Simulation summary

An O atom (bonded to 2 In and 1 Zn at 1.99 to 2.05 Å) in amorphous InGaZnO4 of low density (5.24 g/cm³) (defect-free, quenched sample 1) was studied in LAK on r2SCAN geometries (remark: such values missed their lab check; a learned potential made the glass), where its ¹⁷O quadrupole coupling C_Q (eQV_zz/h) equals 4.39 MHz.
The removal of one surface atom as SiF4(g) on rearranged F-containing amorphous SiO2 after replacement of 0.7 O/nm² with 2 F each (1.45 nm² cell) was studied in RPBE//r2SCAN+rVV10 (remark: not checked against measurements; an upper bound; one patch of a glass that a learned potential made), where its energy of removal at the most favourable site found, using surface ligands where any are needed equals 3.35 eV.
Within r2SCAN+rVV10, the reaction Hf(NEtMe)4 → Hf(NEtMe)3* + NEtMe* (Hf(NEtMe)4 = tetrakis(ethylmethylamido)hafnium) at a full inhibitor layer of pyridine (bound by pyridine → pyridine*; 2.5 per nm²) on clean ruthenium (0001) surface (1.57 nm² cell) (remark: an unconfirmed saddle; the inhibitors move aside, over an unknown barrier) is found to have a Bader charge of the reacting Ru atom at the transition state of 0.21 e, a Bader charge of the reacting Hf atom at the transition state of 2.40 e and a Bader charge of the reacting N atom at the transition state of -1.09 e.
a t-Hf0.5Zr0.5O2 (100) slab in vacuum (P42/nmc, 8 cation layers) (indexed on a 3.6 × 3.6 × 5.2 Å cell, Hf and Zr in alternate planes, in-plane lattice relaxed, with areas as cut, bare) was studied in r2SCAN+rVV10 (remark: not checked against measurements), where its parent-crystal ΔE vs. bulk monoclinic (P21/c) equals 94.5 meV per cation.
Zn on Si's site next to interstitial Fe in diamond cubic Si in Fd-3m (charge -1, spin 3/2, about C3v symmetry, nucleus: Si with 4 Si at 2.34 to 2.37 Å, 4.44 Å from the atom with the most spin, mean of 6 alike) was studied in DFT-HSE06 (remark: the isotropic part lacks core polarization), where its isotropic part of the ²⁹Si hyperfine tensor equals -2.91 MHz and its ²⁹Si anisotropic HFCC A_aniso (A∥ = A_iso + 2A_aniso) equals -0.30 MHz.
a freestanding (001)-oriented HfO2 thin film 2 cation layers thick, cut from the ferroelectric orthorhombic Pca2_1 phase (polar axis c, with 1 × (OH⁻ added on the positive face and H⁺ added on the negative face) per 26 Å² cell) was studied in PBEsol on r2SCAN+rVV10 geometries (remark: not checked against measurements; sensitive to the arrangement of H), where its ΔE_vac (P+ surface minus P− surface) equals 0.34 eV.
gaseous ScMe3 (name: trimethylscandium) was studied in binary-encounter-Bethe (BEB) theory on Hartree-Fock orbitals with an ωB97M-V threshold (remark: not checked against measurements; Hartree-Fock's electronic state may differ from DFT's), where its 70 eV total electron ionisation (EI) cross-section equals 13.9 Å², its 100 eV total electron ionisation (EI) cross-section equals 13.3 Å², its 200 eV total electron ionisation (EI) cross-section equals 10.3 Å², its 500 eV total electron ionisation (EI) cross-section equals 5.96 Å² and its 1000 eV total electron ionisation (EI) cross-section equals 3.59 Å².
the reaction Rh(CH2CHCHCH2)(Cp)* + O* → Rh(CH2CHCCH2)(Cp)* + OH* on Rh(111) was studied in rev-vdW-DF2 (remark: this method missed its lab check), where its activation barrier with respect to the separately adsorbed reactants equals 1.57 eV.